glassy Ga2O3, O vacancy holding one H (charge 0; as H on metal; the missing O was bonded to 3 Ga; nearest metals Ga at 1.8 Å, Ga at 2.0 Å, Ga at 2.6 Å, Ga at 2.7 Å and Ga at 3.0 Å)
functional: r2SCAN
remark: not checked against measurements; a learned potential made the glass; it may ionize in a larger cell; this form is never the stable one in HSE06
standard deviation σ of the entire In, Ga and H hyperfine pattern in ESR: 110.9 mT
standard deviation σ of the entire In, Ga and H hyperfine pattern in ESR after removing the nucleus with the largest contribution: 16.8 mT
normalized participation ratio of the spin density (~180-atom cell): 0.038

wurtzite Al0.67Sc0.33N alloyed with La at 16.7% of the cation sites, (0001) thin film under +2% biaxial strain, one quasirandom Al24Sc16La8N48 supercell
functional: r2SCAN+rVV10
CN_eff(Al): 3.9
mean bond length around Al: 1.933 Å
CN_eff(Sc): 4.1
mean bond length around Sc: 2.129 Å
CN_eff(La): 4.3
mean bond length around La: 2.393 Å

Mg-substituted polar orthorhombic HfO2 with Mg on 3.12% of cation sites and 1.56% of the O sites vacant to compensate it, epitaxially strained to the (111) plane of the polar phase at +3% biaxial strain, in its own lowest-energy orientation, single Hf31MgO63 SQS
functional: r2SCAN+rVV10
remark: not checked against measurements
computed VBM–CBM gap (counting any defect levels): 4.25 eV

Al(CH3)2Cl2* + CoCl* → Al(CH3)Cl2* + Co(CH3)Cl* on CoAl(110) (Al/Co termination)
functional: harmonic transition-state theory on RPBE//rev-vdW-DF2
remark: a bond is so stretched that an adsorbate may be little more than its pieces; a pose with a barely broken bond is lower; the program warned about an electronic state; further bonds break past the saddle
log10 k_fwd (s⁻¹ per site, unit coverages) at 200 °C: 1.6
log10 k_fwd (s⁻¹ per site, unit coverages) at 300 °C: 3.4
log10 k_fwd (s⁻¹ per site, unit coverages) at 400 °C: 4.7

amorphous multicomponent oxide with In, Ga and Zn cations in a mole ratio of 2:1:3, Ga atom (neighbours O at 1.82, 1.86, 1.91, 2.06 and 2.15 Å; nearest metal Zn at 2.66 Å), undefected host, quenched structure no. 2
functional: r2SCAN
remark: not checked against measurements; a learned potential made the glass
Ga 1s binding energy shift in the initial-state approximation, relative to the Ga mean in the pristine film: -0.09 eV

gaseous Nb(NMe2), name: (dimethylamido)niobium
functional: binary-encounter-Bethe (BEB) theory on Hartree-Fock orbitals with an ωB97M-V threshold
remark: not checked against measurements; Hartree-Fock's electronic state may differ from DFT's
peak value of the total electron ionisation cross-section Q_ion: 14.3 Å²
electron impact energy at maximum σ_ion: 66 eV

zinc blende AlN co-doped with 25% Zn and 25% Si on the cation sites, cell and ions relaxed to zero stress, single Al24Zn12Si12N48 SQS cell
functional: LDA
remark: not checked against measurements
a-axis length: 4.332 Å

amorphous SiO2 with 4.1 OH/nm², reaction O-H* + SiMe3(OMe) → O-SiMe3* + MeOH (SiMe3(OMe) = methoxytrimethylsilane), 1.45 nm² surface unit cell, gas-phase pressure of 10 Pa
functional: transition-state theory on rev-vdW-DF2//r2SCAN+rVV10
remark: this method missed its lab check on sticking probabilities; one patch of a glass that a learned potential made; the slab has a lower form
lg(r_net / s⁻¹) per site, competing pathways excluded, T = 150 °C: -9.0
lg(r_net / s⁻¹) per site, competing pathways excluded, T = 250 °C: -7.8
lg(r_net / s⁻¹) per site, competing pathways excluded, T = 350 °C: -7.0
lg(r_net / s⁻¹) per site, competing pathways excluded, T = 450 °C: -6.3

wurtzite CdSe (P6_3mc, No. 186), Si(Se)
functional: DD-RSH-CAM
closest silicon–cadmium distance, charge state -1: 2.52 Å
Si off-site displacement, q = -1: 0.07 Å

amorphous In-Ga-Zn oxide (In:Ga:Zn = 10:1:1), O atom (bonded to 4 In; 3.00 Å from the defect) at an O vacancy holding two H (charge 0; as two H on metals; the missing O was bonded to 3 In; nearest metals In at 1.7 Å, In at 2.3 Å, In at 2.3 Å, In at 3.1 Å and In at 3.6 Å)
functional: r2SCAN
remark: such values missed their lab check; a learned potential made the glass; the sign means little, as η is near 1
C_Q (e²qQ/h) of ¹⁷O: -1.32 MHz
EFG asymmetry parameter η: 0.93

baddeleyite-type HfO2, (H(i)–Y(Hf)) defect complex, charge 0, C1 symmetry, local vibrational mode: the highest of 2, mainly a stretch of O-H
functional: r2SCAN
fraction of the mode's kinetic energy localized on the defect's H atom: 0.94
fraction of the mode's kinetic energy on one O atom 0.98 Å from the defect H atom: 0.06

TiSi2 (Fddd, No. 70), H(i), another low-energy site, H with 2 Si and 2 Ti neighbors, 1.50 Å from the nearest ideal Si lattice position
functional: RPBE on rescaled r2SCAN geometries
remark: not checked against measurements
energy relative to the most stable r2SCAN site (H with 2 Si and 2 Ti neighbors) excluding zero-point energy: 0.09 eV